At the r2SCAN+rVV10 with HSE06 band edges level, the point defect Mg_i in orthorhombic ordered Mg0.5Zn0.5Se [Pmn21] (remark: further charges may be stable) shows a N_unpaired (q = +2) of 0.00 and a N_unpaired (q = +1) of 1.
At the HSE06 level, the point defect Sb_Ge in orthorhombic Y4GeO8 [Pnma] shows an E(0/+1) - E_VBM of 2.33 eV, an E_CBM - E(0/+1) of 2.67 eV, an E(-1/0) - E_VBM of 2.36 eV and an E_CBM - E(-1/0) of 2.64 eV.
According to r2SCAN+rVV10 with HSE06 band edges, the point defect V_Pt in 1T-platinum disulfide has a N_unpaired (q = +2) of 0.00, a N_unpaired (q = 0) of 0.00, a N_unpaired (q = -1) of 1 and a N_unpaired (q = -2) of 0.00.
According to HSE06, the (110) elpasolite Rb2NaYF6 surface (terminated by a half layer of F, with Rb2NaYF2 beneath, from the bulk band edges) has an electron affinity of 1.01 eV.